Calculated properties

Crystal  System  Theory  Remark  Thermochemical threshold energy at 0 K [eV]
dissociative (e,2e) ionization of gas-phase InH3(OH2) to H2O⁺ and neutral InH3  -  CCSD(T)//ωB97X-D3(BJ)  not checked against measurements  12.97
gas-phase dissociative electron attachment e⁻ + GaH3(NCMe) → GaH3⁻ + MeCN  NCMe: acetonitrile  ωB97M-V//ωB97X-D3(BJ)  not checked against measurements  0.31
NSi2H6⁻ formation from SiCl3(NSi2H6) by gas-phase DEA with loss of neutral SiCl3  -  r²SCAN-D4//ωB97X-D3(BJ)  not checked against measurements  1.70
the gas-phase dissociative ionization e⁻ + RuCp(allyl)(CO) → Ru(allyl)(CO) + Cp⁺ + 2 e⁻  -  PBE0-D3(BJ)//ωB97X-D3(BJ)  not checked against measurements  12.44
dissociative electron ionisation of an isolated CH2FCHF2 molecule giving neutral CH2FCF2, H⁺ and 2 outgoing electrons  parent molecule: 1,1,2-trifluoroethane  ωB97M-V//ωB97X-D3(BJ)  -  17.74
the gas-phase dissociative electron attachment e⁻ + B(vinyl) → B⁻ + C2H3  -  B2GP-PLYP-D3(BJ)//ωB97X-D3(BJ)  not checked against measurements  3.99
gas-phase dissociative electron attachment e⁻ + Zn(OH)(Me-amd) → Zn(Me-amd)⁻ (rearranged) + OH  Me-amd: N,N'-dimethylacetamidinato  r²SCAN-D4//ωB97X-D3(BJ)  not checked against measurements  2.84
the gas-phase ion-pair formation e⁻ + SnH3(SMe) → SnH3⁺ + SMe⁻ + e⁻  -  CCSD(T)//ωB97X-D3(BJ)  not checked against measurements  8.73